DFT results

crystal  symmetry  method  result
Sr₂TiPbO₆  Fm3̄m  DFT-HSE06  electron effective mass 0.37 m_e
In₂Al₃As₃Sb₂  Imm2  DFT-HSE06  computed band gap 1.03 eV